At the r2SCAN level, Cr substituting for In in bixbyite In2O3 [Ia-3, no. 206] (on the In site with 6 O neighbours at a mean 2.19 Å, net spin 2 μB at charge +1 and 3 μB at charge 0, in a metastable form at charge 0) (remark: such values missed their lab check) shows a relaxation energy (charge +1, from the geometry of charge 0) of 0.84 eV, a Huang Rhys factor (charge +1, from the geometry of charge 0) of 17, an effective phonon energy (charge +1, along the +1/0 configuration coordinate) of 43 meV and an effective phonon energy (charge 0, along the +1/0 configuration coordinate) of 42 meV. According to PBE0-D3(BJ)//ωB97X-D3(BJ), the dissociative attachment process e + CBr3 → Br⁻ + CBr2 in the gas phase (remark: not checked against measurements) has a thermochemical threshold energy at 0 K of -0.74 eV. At the PBEsol ΔSCF on r2SCAN geometries level, the Sn–F complex (Sn_Si–F_i) in Si-I (charge -1, atom: Sn with 4 Si at 2.55 to 2.61 Å, part of the defect) (remark: such values missed their lab check, which had only other elements; one k-point can split like atoms by about 0.3 eV) shows a core-level Sn 3d binding-energy shift (relative to Sn on Si's site at charge 0) of -0.56 eV. At the r2SCAN+rVV10 on rev-vdW-DF2 geometries level, an ordered monolayer of the alcohol C12H26O (R-OH → RO* + ½ H2, R = dodecyl) on pristine W(110) (4.72 molecules per nm², 1 per cell) (remark: this kind of calculation missed its lab check; such changes were mostly too negative) shows a change in work function on coating of -2.49 eV. At the r2SCAN+rVV10 level, a Si atom (in C2H6Si; bonded to 2 C, and to O of the surface) of the adsorbed product of the step O-SiMe2(NMe2)* + H → O-SiMe2* + HNMe2 (earlier: SiMe2(NMe2)2 binds at O-H and loses NMe2 as HNMe2) on α-cristobalite SiO2(101) with 4.9 single silanols per nm² (coverage 0.61 per nm²) (remark: the product may have lower forms) shows a shortest bond length Si-C of 1.85 Å, a longest bond length Si-C of 1.86 Å, a bond length Si-O (to the surface) of 1.64 Å and a height above the adsorbate-free surface's top heavy atom of 1.4 Å. At the r2SCAN+rVV10 level, a gain peak (mostly the antisymmetric deformation of CH3 bonded to C) in the infrared difference spectrum (after less before, reacting groups only, field normal to the surface, 20 cm-1 line width) of the step Ge-H* + Hf(NEtMe)4 → Ge-Hf(NEtMe)3* + HNEtMe on H-terminated Ge(100)-(2×1) (one H per dimer atom) (1.3 nm² cell) (remark: not checked against measurements; this method's intensities are noisy on Si and Ge, and weak ones by twofold or more; the product may have lower forms) shows an infrared intensity gained (per cell, as that of one line of the same height) of 15 km/mol. At the r2SCAN+rVV10 level, the removal of one surface atom as AlH3(g) on H/Al(110) with 6.7 H atoms nm⁻² adsorbed on the originally clean surface (0.90 nm² cell) (remark: not checked against measurements; a rebuilt layer, which a real surface needn't reach; an upper bound) shows a removal energy (at the easiest site found, with any ligands taken from the surface) of 1.88 eV. According to PBEsol (partly with r2SCAN force constants) + T-matrix and Boltzmann transport, Sc substituting for Ga in ZnInGaO4 [R3m, no. 160] (ordered model, neutral, 1e20 defects/cm³) (remark: the same calculation in r2SCAN missed its lab check; the real, disordered material conducts heat much less well) has a mean phonon-defect scattering rate from the force-constant change alone (0.5 THz) of 0.0013 ns⁻¹, a mean phonon-defect scattering rate from the force-constant change alone (1 THz) of 0.022 ns⁻¹, a mean phonon-defect scattering rate from the force-constant change alone (1.5 THz) of 0.12 ns⁻¹, a mean phonon-defect scattering rate from the force-constant change alone (2 THz) of 0.58 ns⁻¹, a mean phonon-defect scattering rate from the force-constant change alone (3 THz) of 7.8 ns⁻¹ and a mean phonon-defect scattering rate from the force-constant change alone (4 THz) of 19 ns⁻¹. According to transition-state theory with Eckart tunneling on ωB97M-V//ωB97X-D3(BJ), the gas-phase formation of In(SiH3)Cl2 and HCl from InCl3 and SiH4 by silylation (remark: not checked against measurements) has a log10 of the reaction probability per collision (100 °C, high-pressure limit) of -23.0, a log10 of the reaction probability per collision (200 °C, high-pressure limit) of -18.9, a log10 of the reaction probability per collision (300 °C, high-pressure limit) of -16.1 and a log10 of the reaction probability per collision (400 °C, high-pressure limit) of -14.2. According to PBE0-D3(BJ)//ωB97X-D3(BJ), the gas-phase DEA channel Ag(allyl) + e⁻ → allyl⁻ + Ag (remark: not checked against measurements) has a thermochemical threshold energy at 0 K of 0.74 eV. According to PBE0-D3(BJ) on r2SCAN+rVV10 geometries, the reaction Si-CH3 + HCl → Si-Cl + CH4 of one molecule with one Si-CH3 bond in amorphous organosilicate dielectric (SiCOH) averaging 0.67 methyl groups per silicon atom (simulated as Si27C18O45H54) (at one 1.83 Å bond picked for a low transition state, with the attacked Si bonded to 3 O and 1 C, and the leaving C to 3 H and 1 Si at angles of 111°, 111° and 111° to the bond) (remark: barely checked against measurements; the glass is a bond-switching model; probably about 0.2 eV too low, to judge by coupled cluster on molecules) has a transition-state energy (relative to the free gas and the empty glass) of 1.47 eV and an activation barrier (from the molecule's lowest state beside the bond) of 1.66 eV. At the transition-state theory on rev-vdW-DF2//r2SCAN+rVV10 level, the reaction [C4H12NSi]* + Ru(tmm)(CO)3 → [C4H12NSi]Ru(tmm)(CO)2* + CO (Ru(tmm)(CO)3 = tricarbonyl(trimethylenemethane)ruthenium) at a full inhibitor layer of bis(dimethylamino)dimethylsilane (bound by SiMe2(NMe2)2 + H* → SiC4H12N* + C2H7N; 2.0 per nm²), less one molecule per cell, on amorphous TiO2 with 4.1 OH per nm² (1.46 nm² cell, gas at 10 Pa) (remark: not checked against measurements; an unconfirmed saddle; one patch of a glass that a learned potential made; with estimated vibrations) shows a log10 of the rate constant of the reaction from the adsorbed state in s⁻¹ (250 °C) of -7.9. According to ωB97X-D3(BJ), the gas-phase ligand exchange Cu(iPr-amd) + SiH2Cl2 → CuCl + SiH2ClN(C(CH3)(NCH(CH3)2))(CH(CH3)2) (iPr-amd: N,N'-diisopropylacetamidinate) has a Cu-N distance (reacting bond in the first reactant) of 2.02 Å, a Cu-N Mayer bond order (reacting bond in the first reactant) of 0.97, a Hirshfeld charge on the Cu in the first reactant of 0.36 e, a Si-Cl distance (reacting bond in the second reactant) of 2.04 Å, a Si-Cl Mayer bond order (reacting bond in the second reactant) of 1.18 and a Hirshfeld charge on the Si in the second reactant of 0.35 e. At the RPBE//rev-vdW-DF2 level, the reaction Si2* → 2 Si* on Si-terminated MnP-type RhSi(011) (axes b < a < c) shows an activation barrier from the adsorbed reactant of 0.07 eV. At the PBEsol level, the step along [001] on the (110) surface of NiAl [Pm-3m] (unreconstructed, one layer high, from the vicinal (430) surface with terraces 14.2 Å wide, second lowest-energy edge termination in PBEsol at midway chemical potentials, whose least coordinated atom is Ni with 8 neighbours, with 0.5 fewer Al atoms per period than the crystal and its terraces would have) (remark: the same calculation in r2SCAN+rVV10 missed its lab check) shows a step formation energy per period (chemical potentials midway between the pure elements' limits) of 921 meV, a step formation energy per length (chemical potentials midway between the pure elements' limits) of 321.8 meV/Å, a step formation energy per period (Ni-rich, at pure Ni's chemical potential) of 582 meV and a step formation energy per period (Al-rich, at pure Al's chemical potential) of 1261 meV. At the r2SCAN+rVV10 level, atomic N adsorbed on bare Pt(111) (coverage 0.94 per nm²) (remark: the program warned about an electronic state) shows a deformation energy of the surface of 0.30 eV, an interaction energy of the deformed adsorbate and surface of -4.94 eV, a nonlocal dispersion term of the adsorption energy of -0.12 eV, a zero-point energy change on adsorption of 0.09 eV and a highest harmonic wavenumber of the adsorbate of 516 cm-1. At the HSE06 (partly with r2SCAN force constants) + T-matrix and Boltzmann transport level, Pt substituting for Mg in rocksalt MgO (neutral, 2 unpaired electrons, 1e20 defects/cm³) (remark: the same calculation in r2SCAN missed its lab check; leaves out scattering by the defect's spin or reorientation) shows a mean phonon-defect scattering rate from the mass change alone (2 THz) of 12 ns⁻¹, a mean phonon-defect scattering rate from the mass change alone (3 THz) of 550 ns⁻¹, a mean phonon-defect scattering rate from the mass change alone (4 THz) of 170 ns⁻¹, a mean phonon-defect scattering rate from the mass change alone (6 THz) of 46 ns⁻¹, a mean phonon-defect scattering rate from the mass change alone (8 THz) of 26 ns⁻¹ and a mean phonon-defect scattering rate from the mass change alone (12 THz) of 22 ns⁻¹. According to r2SCAN+rVV10, a 4-atom Co cluster on Rh(111) (lowest form found, unreacted with the surface) (remark: this method missed its lab check; the slab's magnetism may be an artefact) has a binding energy per atom against isolated adatoms (positive if bound) of 0.39 eV, an energy to detach one atom as an isolated adatom of 0.56 eV, a binding energy per atom against free atoms (positive if bound) of 4.21 eV and an energy to split into adsorbed clusters of 2 and 2 atoms of 1.04 eV. According to r2SCAN+rVV10//rev-vdW-DF2, MoO* → Mo* + O* on Mo(111) (remark: this method puts whole depositions too far uphill) has a reaction energy (each species adsorbed separately) of 0.22 eV. At the ωB97M-V/C-PCM//B3LYP-D4 level, aqueous Si-C bond breaking with water as the reactant (Si(OH)3-C(SiH3)3 cluster for SiC or SiCO) (3 further explicit waters, in pure water, direct path with no adduct) (remark: this method missed its lab check) shows a Gibbs energy barrier at 25 °C (largest rise from the reactants or any minimum reached first) of 134.5 kJ/mol and a log10 of the Eyring rate per bond in s⁻¹ (25 °C, in pure water) of -10.8. According to optB88-vdW//r2SCAN+rVV10, the reaction Hf(NMe2)4 → C8H23HfN4* + H* (by C-H scission; Hf(NMe2)4 = tetrakis(dimethylamido)hafnium) at a full inhibitor layer of HCOOH (bound by HCOOH → CHO2* + ½ H2; 6.7 per nm²), less one molecule per cell, on bare Cu(111) surface (1.48 nm² cell) (remark: not checked against measurements; the inhibitors move aside, over an unknown barrier) has a reaction energy (from the separated reactants to the adsorbed products) of -1.94 eV. At the r2SCAN level, a Zn atom (bonded to 4 O; 2.25 Å from the defect) at interstitial H (charge -1; as a hydroxyl; nearest metals Zn at 2.3 Å, In at 2.5 Å, In at 2.6 Å, In at 2.8 Å and In at 2.8 Å) in a-InZnO (In:Zn = 1:1) (remark: not checked against measurements; a learned potential made the glass; metals trap two of the electrons, and in HSE06 such forms are almost never as stable as charge +1; includes a lasting rearrangement of the glass; without the cell's charged background, about 0.2 eV higher per unit of positive charge; with the core hole its sign may differ) shows an initial-state Zn 1s binding-energy shift (relative to its element's mean in the defect-free film) of -0.06 eV and an initial-state Zn 1s binding-energy shift (relative to the same atom without the defect) of -0.21 eV. At the PBEsol level, antipolar o-Hf0.5Zr0.5O2 (Pbca) with 9.38% Sr cation substitution compensated by 4.69% vacancies on the O sublattice (stress-free, one quasi-random Zr15Hf14Sr3O61 cell) (remark: not checked against measurements) shows an energy relative to the polar Pca21 phase of -25.7 meV per formula unit. At the scalar-relativistic Hartree-Fock level, a two-atom system of uncharged P and Ta in free space (lowest electronic state found, head-on collision, by centre-of-mass energy) (remark: not checked against measurements) shows a distance of closest approach (at 1000 eV) of 0.570 Å and a distance of closest approach (at 3000 eV) of 0.4005 Å. According to RPBE//rev-vdW-DF2, atomic F adlayer on Si-terminated TaSi2(10-12) (1.53 nm² cell) (remark: not checked against measurements; the surface itself rearranges; at best metastable in rev-vdW-DF2; lies above a mixture of thinner and denser layers in rev-vdW-DF2) has a mean formation energy per adsorbate (13.8 per nm², against F2(g)) of -3.51 eV. According to r2SCAN on HSE06 geometries, the Zr self-interstitial in baddeleyite (ZrO2) (charge +3, spin 1/2, about C1 symmetry, nucleus: Zr with 7 O at 2.03 to 2.38 Å and 1 Zr at 2.57 Å, part of the defect and with the most spin) (remark: hardly checked against measurements for such a metal; the orbital term is left out, and may be large; the isotropic part lacks core polarization; in a test radical the isotropic part was over 25% off the all-electron value) has an axial ⁹¹Zr hyperfine coupling b (A∥ = a + 2b) of -17.1 MHz. At the TASK on r2SCAN+rVV10 geometries level, a shorted capacitor of tetragonal (P4mm) BaTiO3 (001) between Al(001) electrodes (17 cation planes thick, ending in BaO, fcc Al strained to fit the film, abrupt single-domain model) (remark: the same calculation in HSE06 missed its lab check; an electrode reconstructed; sensitive to spin; carriers spilled into the film in r2SCAN+rVV10, so barriers and fields reflect a pinned band edge, not the interface; rough, as the potential in the film isn't linear) shows an electron barrier (interface that the polarization points away from) of -0.36 eV, an electron barrier (interface that the polarization points toward) of -0.39 eV, a hole barrier (interface that the polarization points away from) of 2.93 eV and a hole barrier (interface that the polarization points toward) of 2.96 eV. According to DD-PBE0 + transition-state theory with r2SCAN prefactors, H2 as a molecular interstitial in an amorphous oxide with cation composition In:Ga = 1:2 (mean over sites beside voids) (remark: a learned potential made the glass; not checked against measurements) has a log10 of the lowest-barrier hop's rate per second (charge 0, H2 moves to another place, at 100 °C) of -1.8, a log10 of the lowest-barrier hop's rate per second (charge 0, H2 moves to another place, at 250 °C) of 2.3 and a log10 of the lowest-barrier hop's rate per second (charge 0, H2 moves to another place, at 400 °C) of 4.5. At the transition-state theory on optB88-vdW//r2SCAN+rVV10 level, the reaction N-H* + Ru(EtCp)2 → N-Ru(EtCp)* + EtCpH (Ru(EtCp)2 = bis(ethylcyclopentadienyl)ruthenium) at a full inhibitor layer of acetic acid (bound by AcOH + NH2* → C2H3O2* + NH3; 4.3 per nm²), less one molecule per cell, on a-Si3N4 with 4.3 NH2/nm² and 4.3 NH/nm² (1.16 nm² cell, gas at 10 Pa) (remark: not checked against measurements; a spectator ligand has slipped on or left its metal; an unconfirmed saddle; its edge-sharing tetrahedra may be unusually reactive; one patch of a glass that a learned potential made; the slab has a lower form; with estimated vibrations) shows a Arrhenius activation energy of the reaction from the adsorbed state (250 °C) of 2.86 eV, a log10 of the rate constant of the reaction from the adsorbed state in s⁻¹ (250 °C) of -14.6, a log10 of the reverse rate constant in s⁻¹ (250 °C) of 5.0 and a log10 of the reaction probability per collision (250 °C) of -22.9. At the r2SCAN+rVV10 level, Fe-doped polar orthorhombic Hf0.5Zr0.5O2 (Pca2₁) with Fe on 12.5% of cation sites and charge-compensating vacancies on 3.12% of O sites (stress-free, one quasi-random Hf14Zr14Fe4O62 cell, uniform polarization reversal with oxygen crossing the cation planes, through Pbcm) (remark: includes an atom's hop to another site; an electronic state is unsure) shows a mean travel of the anions relative to the cations of 0.771 Å and an effective charge of an anion over its travel of -2.02 e. According to a mean-field microkinetic model on r2SCAN+rVV10//rev-vdW-DF2 (worse than guessing on published processes), thermal ALD of CoAl on Al/Co-terminated CoAl(110) from Co(acac)3, then Al(N(CH3)2)3, then H2 (doses: 10 Pa for 2 s then 100 Pa for 10 s then 100 Pa for 10 s, with 5 s purges, acac: acetylacetonate) (remark: this model missed its lab check; the model has no sink for the precursor's carbon, so any that stays limits growth; the slab's lower magnetic state isn't used; no growth of CoAl, with solid AlN favoured; that may be false, as this functional puts deposition too far uphill; not yet steady) has a net Al growth per cycle (300 °C) of 0.67 atoms/nm² and a net Co growth per cycle (300 °C) of 0.00 atoms/nm². At the B2GP-PLYP-D3(BJ)//ωB97X-D3(BJ) level, gaseous Ti(tBu)Cl3 (name: (tert-butyl)trichlorotitanium) (remark: not checked against measurements; the ion is at best metastable) shows an adiabatic ionization energy of 8.45 eV.